Computed values

Calculations on Fe on In's site in Ca3In2O6 [Pmc21] with derived from HSE06, and from the study of a defect (r2SCAN, against HSE06's band edges) yield a distance of Fe's acceptor level from the nearer band edge of 0.72 eV.